{"compound": "monoclinic Eu₃V₂O₈", "space_group": "C2, no. 5", "method": "DFT (r2SCAN)", "energy separation to the next valence band of the same spin [eV]": 0.00}